Compound; Symmetry; Theory; Volume [Å³/atom]
ZnGeS2; P4mm; DFT (LDA); 19